DD-RSH-CAM predicts that W on Sb's site in Ag3SbSe2S2 (C2) (remark: further charges may be stable) has a transition level above valence band (+1/0) of 1.24 eV and a transition level below conduction band (+1/0) of 0.02 eV.
HSE06 predicts that the (11-1) surface plane of monoclinic NiO6P2 (#15) (terminated by O (out of PO) over P, O, O (out of NiO), O and 2 O, from the bulk band edges) has an ionization energy of 10.27 eV.